Simulation summary

Formula & Symmetry & System & Method & Remark & Result \\
\hline
4H-SiC & - & Si-site Pb, polytype 4H, site Si_h, charge state 0 & PBEsol & from a small supercell, whose images affect the defect strongly & on-site force constant of Pb (softest direction) 22.2 eV/Å²; on-site force constant of Pb (intermediate direction) 22.8 eV/Å²; on-site force constant of Pb (stiffest direction) 22.8 eV/Å² \\
diamond cubic Si & Fd$\bar{3}$m & substitutional Pb impurity, charge-neutral & PBEsol & - & on-site force constant of Pb (in any direction) 10.9 eV/Å² \\
corundum (Al$_2$O$_3$) & - & Al-site Pb, defect charge of +1 & HSE06 & - & on-site force constant of Pb (softest direction) 26.2 eV/Å²; on-site force constant of Pb (intermediate direction) 37.8 eV/Å²; on-site force constant of Pb (stiffest direction) 37.8 eV/Å² \\
zinc-blende GaAs & F$\bar{4}$3m & Ga-site Pb, defect charge of +1 & PBEsol & from a small supercell, whose images affect the defect strongly & on-site force constant of Pb (in any direction) 9.8 eV/Å² \\